First-principles data

According to DFT-r2SCAN, MgMo3O6 [#8] has a largest atomic moment of 0.39 μB, a magnetisation of 0.00 T and a lead of parallel spins over the best other order of -9 meV per magnetic atom.

According to r2SCAN+rVV10, CoGa2PtTe6 [#11] has a net moment of 0.0 μB per atom.

According to r2SCAN+U, Au2CrO6Pt [#7] has an energy of formation of -0.9 eV per atom.

According to r2SCAN+D4, chalcopyrite GeSb2Zn has a volume of 28 Å³ per atom.

At the r2SCAN+U level, GdNi3O6 [P21/c] shows a volume of 12 Å³ per atom.

According to r2SCAN+rVV10, Cu3AlAs2 [Cm] has an energy of formation of -0.2 eV per atom.

According to DFT-r2SCAN, BNNb2 [#63] has a density of 7.92 g/cm³, an energy above competing phases of 33 meV/atom, a cohesive energy of 7.02 eV/atom and a states at Fermi level of 0.26 per eV per atom. When it is measured, the density is 7.85 g/cm³ (orthorhombic, powder, X-ray density, nitrogen-deficient BNNb2(1-x), X-ray diffraction).

At the DFT-r2SCAN level, AuMg [#131] shows an energy of formation of -0.5 eV per atom.